Simulation summary

Within r2SCAN+rVV10 shifted to the HSE06 gap, ScGdBr6 (C2, No. 5) is found to have a refractive index extrapolated to infinite wavelength of 1.92, an optical permittivity ε_opt of 3.70, a refractive index at a wavelength of 589 nm of 1.98, a birefringence Δn at long wavelengths of 0.038, an optical birefringence at 589 nm of 0.045 and an Abbe number of 22.
C6H8CaO7 (C2/m) was studied in r2SCAN+rVV10 shifted to the HSE06 gap, where its refractive index extrapolated to infinite wavelength equals 1.80, its optical permittivity ε_opt equals 3.22, its refractive index at a wavelength of 589 nm equals 1.90, its birefringence Δn at long wavelengths equals 0.532, its optical birefringence at 589 nm equals 0.688 and its direct-transition absorption onset at α = 1 × 10⁴ cm⁻¹ equals 3.18 eV.
FeMnSiO4 (Pnma, No. 62) was studied in r2SCAN+U shifted to the HSE06 gap, where its refractive index extrapolated to infinite wavelength equals 1.81, its optical permittivity ε_opt equals 3.27, its refractive index at a wavelength of 589 nm equals 1.84, its birefringence Δn at long wavelengths equals 0.026, its optical birefringence at 589 nm equals 0.028 and its Abbe number equals 39. In experiments on FeMnSiO4 (Pnma), the refractive index is 1.84 (olivine, at 589 nm, middle principal value).
Within r2SCAN+U+rVV10 shifted to the HSE06 gap, MnHgNaCl6 (C2/c, No. 15) is found to have a refractive index extrapolated to infinite wavelength of 1.97, an optical permittivity ε_opt of 3.88, a refractive index at a wavelength of 589 nm of 2.46, a birefringence Δn at long wavelengths of 0.295, an optical birefringence at 589 nm of 0.953 and a direct-transition absorption onset at α = 1 × 10⁴ cm⁻¹ of 2.07 eV.
Within r2SCAN+rVV10 shifted to the HSE06 gap, C7H8FNO2S (P21/c) is found to have a refractive index extrapolated to infinite wavelength of 1.70, an optical permittivity ε_opt of 2.88, a refractive index at a wavelength of 589 nm of 1.73, a birefringence Δn at long wavelengths of 0.200, an optical birefringence at 589 nm of 0.221 and an Abbe number of 29.
Within r2SCAN+rVV10 shifted to the HSE06 gap, ScPSe2S2 (P-1, No. 2) is found to have a refractive index extrapolated to infinite wavelength of 2.57, an optical permittivity ε_opt of 6.58, a refractive index at a wavelength of 589 nm of 2.80, a birefringence Δn at long wavelengths of 0.249, an optical birefringence at 589 nm of 0.353 and a direct-transition absorption onset at α = 1 × 10⁴ cm⁻¹ of 2.23 eV.
NpInK2O6 (Fm-3m, No. 225) was studied in r2SCAN shifted to the HSE06 gap + SOC, where its refractive index extrapolated to infinite wavelength equals 2.07, its optical permittivity ε_opt equals 4.30, its refractive index at a wavelength of 589 nm equals 2.17, its direct-transition absorption onset at α = 1 × 10⁴ cm⁻¹ equals 2.63 eV, its calculated E_onset − Eg equals 0.12 eV and its direct-transition absorption onset at α = 10 × 10⁴ cm⁻¹ equals 3.85 eV.
CrPtSbO6 (P42nm, No. 102) was studied in r2SCAN+U shifted to the HSE06 gap, where its refractive index extrapolated to infinite wavelength equals 2.28, its optical permittivity ε_opt equals 5.21, its refractive index at a wavelength of 589 nm equals 2.36, its birefringence Δn at long wavelengths equals 0.181, its optical birefringence at 589 nm equals 0.194 and its Abbe number equals 21.
C10H18CaO5 (P-1, No. 2) was studied in r2SCAN+rVV10 shifted to the HSE06 gap, where its refractive index extrapolated to infinite wavelength equals 1.58, its optical permittivity ε_opt equals 2.48, its refractive index at a wavelength of 589 nm equals 1.59, its birefringence Δn at long wavelengths equals 0.046, its optical birefringence at 589 nm equals 0.048 and its Abbe number equals 66.
Within r2SCAN+rVV10 shifted to the HSE06 gap, C17H12ClNO2 (P-1) is found to have a refractive index extrapolated to infinite wavelength of 2.01, an optical permittivity ε_opt of 4.05, a refractive index at a wavelength of 589 nm of 2.27, a birefringence Δn at long wavelengths of 0.805, an optical birefringence at 589 nm of 1.244 and a direct-transition absorption onset at α = 1 × 10⁴ cm⁻¹ of 2.48 eV.
USrRa2O6 (P21/c, No. 14) was studied in r2SCAN shifted to the HSE06 gap + SOC, where its refractive index extrapolated to infinite wavelength equals 1.93, its optical permittivity ε_opt equals 3.73, its refractive index at a wavelength of 589 nm equals 1.97, its birefringence Δn at long wavelengths equals 0.010, its optical birefringence at 589 nm equals 0.011 and its Abbe number equals 37.
URb2Br4Cl2 (C2/m, No. 12) was studied in r2SCAN+U shifted to the HSE06 gap, where its refractive index extrapolated to infinite wavelength equals 1.76, its optical permittivity ε_opt equals 3.09, its refractive index at a wavelength of 589 nm equals 1.80, its birefringence Δn at long wavelengths equals 0.038, its optical birefringence at 589 nm equals 0.047 and its Abbe number equals 27.
Ho2CeK3S6 (C2/m, No. 12) was studied in r2SCAN+rVV10 shifted to the HSE06 gap, where its refractive index extrapolated to infinite wavelength equals 2.01, its optical permittivity ε_opt equals 4.02, its refractive index at a wavelength of 589 nm equals 2.06, its birefringence Δn at long wavelengths equals 0.088, its optical birefringence at 589 nm equals 0.102 and its Abbe number equals 26.
Within r2SCAN shifted to the HSE06 gap, Rh2PdK2O6 (C2/m, No. 12) is found to have a refractive index extrapolated to infinite wavelength of 2.45, an optical permittivity ε_opt of 6.01, a refractive index at a wavelength of 589 nm of 2.83, a birefringence Δn at long wavelengths of 0.574, an optical birefringence at 589 nm of 0.916 and a direct-transition absorption onset at α = 1 × 10⁴ cm⁻¹ of 2.46 eV.
Within r2SCAN shifted to the HSE06 gap, Ir2NbScSb2 (Pmn21, No. 31) is found to have a refractive index extrapolated to infinite wavelength of 3.82, an optical permittivity ε_opt of 14.6, a refractive index at a wavelength of 589 nm of 4.74, a birefringence Δn at long wavelengths of 0.016, an optical birefringence at 589 nm of 0.012 and a direct-transition absorption onset at α = 1 × 10⁴ cm⁻¹ of 2.05 eV.
CsAsCl4 (P21, No. 4) was studied in r2SCAN+rVV10 shifted to the HSE06 gap, where its refractive index extrapolated to infinite wavelength equals 1.85, its optical permittivity ε_opt equals 3.43, its refractive index at a wavelength of 589 nm equals 1.91, its birefringence Δn at long wavelengths equals 0.204, its optical birefringence at 589 nm equals 0.242 and its Abbe number equals 20.
CaHf(AsO4)2 (C2/m) was studied in r2SCAN shifted to the HSE06 gap, where its refractive index extrapolated to infinite wavelength equals 1.75, its optical permittivity ε_opt equals 3.06, its refractive index at a wavelength of 589 nm equals 1.77, its birefringence Δn at long wavelengths equals 0.044, its optical birefringence at 589 nm equals 0.045 and its Abbe number equals 52.
Within r2SCAN shifted to the HSE06 gap, Ba4PdO6 (R-3c) is found to have a refractive index extrapolated to infinite wavelength of 2.17, an optical permittivity ε_opt of 4.71, a refractive index at a wavelength of 589 nm of 2.27, a birefringence Δn at long wavelengths of 0.021, an optical birefringence at 589 nm of 0.025 and an Abbe number of 14.
Within r2SCAN+rVV10 shifted to the HSE06 gap, Rb2NaEuBr6 (Fm-3m) is found to have a refractive index extrapolated to infinite wavelength of 1.82, an optical permittivity ε_opt of 3.31, a refractive index at a wavelength of 589 nm of 1.66, a direct-transition absorption onset at α = 1 × 10⁴ cm⁻¹ of 1.69 eV, a calculated E_onset − Eg of 0.10 eV and a direct-transition absorption onset at α = 10 × 10⁴ cm⁻¹ of 1.77 eV.
Within r2SCAN+rVV10 shifted to the HSE06 gap, Ba8P5H (I-4, No. 82) is found to have a refractive index extrapolated to infinite wavelength of 2.79, an optical permittivity ε_opt of 7.79, a refractive index at a wavelength of 589 nm of 3.71, a birefringence Δn at long wavelengths of 0.120, an optical birefringence at 589 nm of 0.441 and a direct-transition absorption onset at α = 1 × 10⁴ cm⁻¹ of 1.95 eV.
PaBiTe4 (P2/m, No. 10) was studied in r2SCAN+rVV10 shifted to the HSE06 gap, where its refractive index extrapolated to infinite wavelength equals 3.41, its optical permittivity ε_opt equals 11.6, its refractive index at a wavelength of 589 nm equals 4.33, its birefringence Δn at long wavelengths equals 0.671, its optical birefringence at 589 nm equals 1.094 and its direct-transition absorption onset at α = 1 × 10⁴ cm⁻¹ equals 1.63 eV.
KRaGdWO6 (F-43m) was studied in r2SCAN shifted to the HSE06 gap, where its refractive index extrapolated to infinite wavelength equals 2.08, its optical permittivity ε_opt equals 4.32, its refractive index at a wavelength of 589 nm equals 2.14, its Abbe number equals 24, its direct-transition absorption onset at α = 1 × 10⁴ cm⁻¹ equals 4.13 eV and its calculated E_onset − Eg equals 0.28 eV.
TmZn3P3 (P63/mmc) was studied in r2SCAN shifted to the HSE06 gap, where its refractive index extrapolated to infinite wavelength equals 3.28, its optical permittivity ε_opt equals 10.8, its refractive index at a wavelength of 589 nm equals 3.90, its birefringence Δn at long wavelengths equals 0.032, its optical birefringence at 589 nm equals 0.039 and its direct-transition absorption onset at α = 1 × 10⁴ cm⁻¹ equals 2.19 eV.
C16H22N8O (C2, No. 5) was studied in r2SCAN+rVV10 shifted to the HSE06 gap, where its refractive index extrapolated to infinite wavelength equals 1.76, its optical permittivity ε_opt equals 3.08, its refractive index at a wavelength of 589 nm equals 1.81, its birefringence Δn at long wavelengths equals 0.347, its optical birefringence at 589 nm equals 0.399 and its Abbe number equals 19.